DFT results

Task: estimate the r2SCAN+U shifted to the HSE06 gap result for monoclinic SrNiF₄ (space group P2₁/c).
Answer: refractive index at long wavelengths 1.51, electronic permittivity 2.27, refractive index at 589 nm 1.52, birefringence at long wavelengths 0.020, birefringence at 589 nm 0.021 and Abbe number 80

Q: What does r2SCAN shifted to the HSE06 gap give for half-Heusler HfCoSb?
A: The refractive index at long wavelengths is 3.86, the electronic permittivity is 14.9, the refractive index at 589 nm is 4.69, the onset of direct absorption at 1 per μm is 2.50 eV, the calculated onset above band gap is 1.03 eV and the onset of direct absorption at 10 per μm is 2.56 eV.

Q: What does r2SCAN+U+rVV10 shifted to the HSE06 gap give for KTlFeCl5 (space group C2/c)?
A: The refractive index at long wavelengths is 1.85, the electronic permittivity is 3.40, the refractive index at 589 nm is 1.94, the birefringence at long wavelengths is 0.078, the birefringence at 589 nm is 0.119 and the onset of direct absorption at 1 per μm is 2.75 eV.

Task: estimate the r2SCAN+rVV10 shifted to the HSE06 gap result for tetragonal KSn₂I₅ (space group I4/mcm).
Answer: refractive index at long wavelengths 2.52, electronic permittivity 6.35, refractive index at 589 nm 2.80, birefringence at long wavelengths 0.112, birefringence at 589 nm 0.216 and onset of direct absorption at 1 per μm 2.42 eV

Q: What does r2SCAN shifted to the HSE06 gap give for tetragonal Sr₂NF (space group I4₁/amd)?
A: The refractive index at long wavelengths is 2.10, the electronic permittivity is 4.42, the refractive index at 589 nm is 2.32, the birefringence at long wavelengths is 0.133, the birefringence at 589 nm is 0.173 and the onset of direct absorption at 1 per μm is 2.36 eV.

Q: What does r2SCAN+U shifted to the HSE06 gap give for trigonal Mg₇Mn₅O₁₂ (space group P3m1)?
A: The refractive index at long wavelengths is 1.86, the electronic permittivity is 3.47, the refractive index at 589 nm is 1.90, the birefringence at long wavelengths is 0.014, the birefringence at 589 nm is 0.017 and the Abbe number is 38.

Q: What does r2SCAN+U shifted to the HSE06 gap give for tetragonal Ti₂VO₆ (space group P4₂/mnm)?
A: The refractive index at long wavelengths is 2.45, the electronic permittivity is 6.03, the refractive index at 589 nm is 2.58, the birefringence at long wavelengths is 0.088, the birefringence at 589 nm is 0.091 and the Abbe number is 14.

Task: estimate the r2SCAN+rVV10 shifted to the HSE06 gap result for monoclinic SrCa₂PbSe₄ (space group P2/m).
Answer: refractive index at long wavelengths 2.52, electronic permittivity 6.36, refractive index at 589 nm 2.72, birefringence at long wavelengths 0.037, birefringence at 589 nm 0.052 and Abbe number 10

Task: estimate the r2SCAN+rVV10 shifted to the HSE06 gap result for monoclinic C₈H₁₄N₄O₄S₂Zn (space group C2/c).
Answer: refractive index at long wavelengths 1.70, electronic permittivity 2.90, refractive index at 589 nm 1.74, birefringence at long wavelengths 0.058, birefringence at 589 nm 0.071 and Abbe number 28

Q: What does r2SCAN+U shifted to the HSE06 gap give for rhombohedral Pb₂CeFeO₆ (space group R3)?
A: The refractive index at long wavelengths is 2.74, the electronic permittivity is 7.51, the refractive index at 589 nm is 2.62, the birefringence at long wavelengths is 0.032, the birefringence at 589 nm is 0.287 and the onset of direct absorption at 1 per μm is 1.27 eV.

Q: What does r2SCAN shifted to the HSE06 gap give for cubic TlPdF₃ (space group Pm3̄m)?
A: The refractive index at long wavelengths is 2.08, the electronic permittivity is 4.31, the refractive index at 589 nm is 2.20, the Abbe number is 10, the onset of direct absorption at 1 per μm is 3.82 eV and the calculated onset above band gap is 0.37 eV.

Task: estimate the r2SCAN+U shifted to the HSE06 gap result for monoclinic Ca₂CoNbO₆ (space group P2₁/m).
Answer: refractive index at long wavelengths 2.24, electronic permittivity 5.02, refractive index at 589 nm 2.37, birefringence at long wavelengths 0.153, birefringence at 589 nm 0.241 and Abbe number 11

Task: estimate the r2SCAN+rVV10 shifted to the HSE06 gap result for Rb2AgAmBr6 (space group C2/m).
Answer: refractive index at long wavelengths 1.90, electronic permittivity 3.59, refractive index at 589 nm 2.35, birefringence at long wavelengths 0.141, birefringence at 589 nm 0.734 and onset of direct absorption at 1 per μm 1.99 eV

Q: What does r2SCAN+rVV10 shifted to the HSE06 gap give for Tl3BiSb2Te6 (space group C2/m)?
A: The refractive index at long wavelengths is 5.23, the electronic permittivity is 27.4, the refractive index at 589 nm is 6.72, the birefringence at long wavelengths is 0.063, the birefringence at 589 nm is 0.234 and the onset of direct absorption at 1 per μm is 0.86 eV.

Task: estimate the r2SCAN+rVV10 shifted to the HSE06 gap result for monoclinic Rb₂CaCe₂Se₆ (space group C2/m).
Answer: refractive index at long wavelengths 2.34, electronic permittivity 5.48, refractive index at 589 nm 2.82, birefringence at long wavelengths 0.260, birefringence at 589 nm 0.633 and onset of direct absorption at 1 per μm 2.19 eV

Task: estimate the r2SCAN+rVV10 shifted to the HSE06 gap result for monoclinic KAgLa₂Br₈ (space group P2/m).
Answer: refractive index at long wavelengths 1.85, electronic permittivity 3.42, refractive index at 589 nm 1.90, birefringence at long wavelengths 0.093, birefringence at 589 nm 0.107 and Abbe number 25

Task: estimate the r2SCAN+U shifted to the HSE06 gap result for rhombohedral Na₂MnGeF₆ (space group R3).
Answer: refractive index at long wavelengths 1.57, electronic permittivity 2.47, refractive index at 589 nm 1.60, birefringence at long wavelengths 0.003, birefringence at 589 nm 0.001 and Abbe number 33

Task: estimate the r2SCAN+rVV10 shifted to the HSE06 gap result for monoclinic ZrW₂O₈ (space group C2/m).
Answer: refractive index at long wavelengths 2.04, electronic permittivity 4.18, refractive index at 589 nm 2.10, birefringence at long wavelengths 0.091, birefringence at 589 nm 0.098 and Abbe number 28

Q: What does r2SCAN shifted to the HSE06 gap with spin–orbit coupling give for orthorhombic Rb₂BiWO₄(PO₄) (space group Ibca)?
A: The refractive index at long wavelengths is 1.80, the electronic permittivity is 3.26, the refractive index at 589 nm is 1.84, the birefringence at long wavelengths is 0.040, the birefringence at 589 nm is 0.043 and the Abbe number is 31.

Q: What does r2SCAN+rVV10 shifted to the HSE06 gap give for orthorhombic C₆H₁₆Cl₂N₁₂O (space group Cmc2₁)?
A: The refractive index at long wavelengths is 1.73, the electronic permittivity is 3.01, the refractive index at 589 nm is 1.77, the birefringence at long wavelengths is 0.251, the birefringence at 589 nm is 0.275 and the Abbe number is 32.

Q: What does r2SCAN+rVV10 shifted to the HSE06 gap give for TbBr3 (space group P63/mmc)?
A: The refractive index at long wavelengths is 1.81, the electronic permittivity is 3.29, the refractive index at 589 nm is 1.86, the birefringence at long wavelengths is 0.162, the birefringence at 589 nm is 0.187 and the Abbe number is 26.

Q: What does r2SCAN+rVV10 shifted to the HSE06 gap give for monoclinic HgN₂F₂ (space group C2/m)?
A: The refractive index at long wavelengths is 1.58, the electronic permittivity is 2.51, the refractive index at 589 nm is 1.60, the birefringence at long wavelengths is 0.088, the birefringence at 589 nm is 0.090 and the Abbe number is 42.

Q: What does r2SCAN+U shifted to the HSE06 gap give for monoclinic Ba₃V₄(PO₄)₆ (space group P2₁)?
A: The refractive index at long wavelengths is 1.74, the electronic permittivity is 3.02, the refractive index at 589 nm is 1.77, the birefringence at long wavelengths is 0.031, the birefringence at 589 nm is 0.036 and the Abbe number is 32.

Task: estimate the r2SCAN+rVV10 shifted to the HSE06 gap result for monoclinic Sr₃Ca₂Bi₄ (space group P2₁/c).
Answer: refractive index at long wavelengths 3.59, electronic permittivity 12.9, refractive index at 589 nm 4.20, birefringence at long wavelengths 0.345, birefringence at 589 nm 0.292 and onset of direct absorption at 1 per μm 0.58 eV